cubic AlFeAc2O6 (Fm-3m) by r2SCAN+U -> rigidity modulus 117.2 GPa, modulus of elasticity in tension 292 GPa
tetragonal PdCo7 (P4/mmm) by r²SCAN -> rigidity modulus 78 GPa, modulus of elasticity in tension 206 GPa
tetragonal ZnBaSbF (P4/nmm) by r²SCAN -> rigidity modulus 20 GPa, modulus of elasticity in tension 52 GPa
hexagonal NiTaB (P-62m) by GGA-PBE -> rigidity modulus 139.2 GPa, modulus of elasticity in tension 356 GPa
Yb2AsI (R-3m) by r²SCAN -> rigidity modulus 26.8 GPa, modulus of elasticity in tension 64 GPa
tetragonal VPbO3 by r2SCAN+rVV10 -> rigidity modulus 47 GPa, modulus of elasticity in tension 116 GPa
tetragonal Zn3Pd2Rh (P4/mmm), treated as non-magnetic by r²SCAN -> rigidity modulus 60 GPa, modulus of elasticity in tension 161 GPa
trigonal EuSrLi2P2 (P-3m1) by r²SCAN -> rigidity modulus 41.3 GPa, modulus of elasticity in tension 97 GPa
orthorhombic BeCrB (Pnma), treated as non-magnetic by r²SCAN -> rigidity modulus 202 GPa, modulus of elasticity in tension 479 GPa
rhombohedral Au3Cu3Ge (R-3m) by r²SCAN -> rigidity modulus 32 GPa, modulus of elasticity in tension 88 GPa
Rb2ThF6 (P-62m) by r2SCAN+rVV10 -> rigidity modulus 22 GPa, modulus of elasticity in tension 58 GPa
tetragonal MnCsAs (P4/nmm) by r²SCAN -> rigidity modulus 15 GPa, modulus of elasticity in tension 36 GPa
Be2FeAlO4 (P-3m1) by r2SCAN+U -> rigidity modulus 132 GPa, modulus of elasticity in tension 325 GPa
α-vanadyl sulfate (P4/n) by r2SCAN+rVV10 -> rigidity modulus 56 GPa, modulus of elasticity in tension 132 GPa
cubic InAg2Lu (Fm-3m) by r²SCAN -> rigidity modulus 26 GPa, modulus of elasticity in tension 72 GPa
tetragonal Al5Pt8Pd2Sc5 (I4/m) by GGA-PBE -> rigidity modulus 21.3 GPa, modulus of elasticity in tension 61 GPa